Formula & Symmetry & System & Theory & Remark & Result \\
\hline
ordered Hf₀.₅Zr₀.₅O₂ & P2₁ & Au substitutional on Zr (Au_Zr), ordered phase of the alloy & HSE06 & - & d_min(Au–O), q = -2 2.07 Å; Au displacement from the ideal lattice site, charge state -2 0.27 Å; d_min(Au–O), q = -3 2.07 Å; Au displacement from the ideal lattice site, charge state -3 1.05 Å \\
ZrO2 & Pca21 & Au on Zr's site & DD-RSH-CAM & - & d_min(Au–O), q = +1 1.97 Å; Au displacement from the ideal lattice site, charge state +1 0.35 Å; d_min(Au–O), q = 0 1.99 Å; Au displacement from the ideal lattice site, charge state 0 0.29 Å; d_min(Au–O), q = -1 1.99 Å; Au displacement from the ideal lattice site, charge state -1 0.26 Å \\
o-hafnium dioxide & Pca2₁ & Au substitutional on Hf (Au_Hf) & HSE06 & - & d_min(Au–O), q = +1 1.97 Å; Au displacement from the ideal lattice site, charge state +1 0.33 Å; d_min(Au–O), q = 0 1.99 Å; Au displacement from the ideal lattice site, charge state 0 0.29 Å; d_min(Au–O), q = -1 1.98 Å; Au displacement from the ideal lattice site, charge state -1 0.26 Å \\
Zn2SnO4 & P4122 & Au on Sn's site & r2SCAN & this charge state isn't settled & d_min(Au–O), q = +1 2.01 Å; Au displacement from the ideal lattice site, charge state +1 0.06 Å; d_min(Au–O), q = 0 2.02 Å; Au displacement from the ideal lattice site, charge state 0 0.04 Å; d_min(Au–O), q = -1 2.02 Å; Au displacement from the ideal lattice site, charge state -1 0.01 Å \\